formula, symmetry, functional, remark, result
C10H10N6, P-1, r2SCAN+rVV10, -, average Bader volume of C 10.7 Å³; average Bader volume of H 6.1 Å³; average Bader volume of N 12.6 Å³
Hf4Ru5In intermetallic, P4/mmm, r2SCAN, -, "perceptual lightness L* 75; a* (CIELAB colour) 2; CIELAB b* (+ yellow, − blue) 0.00; CIE 1976 a,b chroma 2"
TlAsO3, P-31c, r2SCAN+rVV10 shifted to the HSE06 gap, -, long-wavelength index of refraction 2.09; optical dielectric constant 4.35; index of refraction n for 589 nm light 2.17; optical anisotropy Δn in the long-wavelength limit 0.014; double refraction for 589 nm light 0.017; ν_d 18
ZnSiO3, Ibam, r2SCAN, -, m_e*[001] 0.43 mₑ; electron effective mass along the a axis 0.46 mₑ; b-axis electron effective mass 0.47 mₑ
yttrium cobalt nickel carbide Y2CoNiC, P4/mmm, r2SCAN, -, imaginary part of the interband dielectric function at 3 eV 10; imaginary part of the interband dielectric function at 5 eV 5.9
Na2Ag2TiS4, I-42m, r2SCAN+rVV10, elastically unstable, D_calc 3.34 g/cm³
Ba2Ga2Al intermetallic, C2/m, r2SCAN, -, bulk modulus B 31 GPa
La3Rh4In4 intermetallic, Immm, r2SCAN, -, number of electrons in occupied 5s states per In atom 1.1; centroid of the occupied In 5s PDOS (E_F = 0) -5.84 eV; number of electrons in occupied 5p states per In atom 1.9; centroid of the occupied In 5p PDOS (E_F = 0) -2.69 eV
cuprosklodowskite (CuU2Si2O10(OH)2·6H2O), -, r2SCAN+U, -, formation energy per atom -1.89 eV per atom
yttrium titanium germanide YTiGe, I4/mmm, r2SCAN, -, "ħω_p 2.58 eV; v_F,rms 3.43 ×10⁵ m/s; interconnect figure of merit ρλ 27.8 ×10⁻¹⁶ Ω m²; ħω_p,min 1.77 eV; largest principal plasma frequency 2.91 eV; ρλ product along the best axis 21.9 ×10⁻¹⁶ Ω m²"
Ba(H2PO2)2, Ccce, r2SCAN+rVV10 shifted to the HSE06 gap, -, refractive index at 589 nm for light polarized along a 1.66; refractive index along the b axis at 589 nm 1.65; index of refraction along c at a wavelength of 589 nm 1.65
cesium silver cadmium fluoride CsAg3Cd4F12, Im-3, HSE06, -, computed band-gap energy 3.09 eV